Computed values

- CaO3Sn2 (010) surface [Pnma, no. 62]: r2SCAN meta-GGA ionisation energy 5.1 eV
- palmierite-type tribasic barium phosphate (0001) surface: r2SCAN+rVV10 ionisation energy 4.5 eV
- CsO8ScW2 (0001) surface [P-3m1, no. 164]: r2SCAN+rVV10 ionisation energy 6.7 eV
- O5PaV (110) surface [C2/c, no. 15]: r2SCAN+rVV10 ionisation energy 8.8 eV